| formula | space group | case | functional | result |
|---|---|---|---|---|
| niggliite (PtSn) | - | at a temperature of 300 K | r2SCAN meta-GGA | median free path ℓ of the phonons that carry heat 36 nm; median heat-carrier speed 1.7 km/s; median lifetime of heat-carrying phonons 15 ps |
| Ba2ZnHfS5 | Cmc21 | - | r²SCAN and r²SCAN+rVV10 | highest linear electro-optical (Pockels) coefficient 1.63 pm/V; maximum electro-optic figure of merit n³r 22.8 pm/V; largest n³r divided by the dielectric constant along the field 1.38 pm/V |
| HfAuGa | P-6m2 | - | HSE06 + spin-orbit coupling | Seebeck coefficient S of the undoped material at 300 K -14 uV/K; Seebeck coefficient S of the undoped material at 600 K -17 uV/K; Seebeck coefficient S of the undoped material at 900 K -14 uV/K |
| AgSO4·H2O | P-1, No. 2 | - | r2SCAN meta-GGA | volume 11.2 Å³ per atom |
| MgSn(PO4)2 | C2/m, No. 12 | p-type carriers | r²SCAN + spin-orbit coupling | maximum power factor divided by relaxation time at 300 K 14 ×10¹⁰ W/(m K² s); maximum power factor divided by relaxation time at 600 K 24 ×10¹⁰ W/(m K² s); maximum power factor divided by relaxation time at 900 K 28 ×10¹⁰ W/(m K² s) |
| MoSBr | F-43m | - | HSE06 + spin-orbit coupling | intrinsic carrier concentration at 900 K 1.7e+16 cm^-3 |
| Al4SbAs3 | P-43m, No. 215 | - | HSE06 + spin-orbit coupling | intrinsic carrier concentration at 600 K 1.7e+14 cm^-3; intrinsic carrier concentration at 900 K 1.7e+16 cm^-3 |
| Sr6GeO8 | Fm-3m | holes | r²SCAN + spin-orbit coupling | maximum power factor divided by relaxation time at 300 K 31 ×10¹⁰ W/(m K² s); maximum power factor divided by relaxation time at 600 K 47 ×10¹⁰ W/(m K² s); maximum power factor divided by relaxation time at 900 K 50 ×10¹⁰ W/(m K² s) |